formula  symmetry  method  V/N [Å^3/atom]
Bi1 Hg1 Sb1 Sn1  I212121  PET-OMat-S (machine-learned potential)  38.3
Co1 Ti3  Immm  DFT-PBEsol  14.4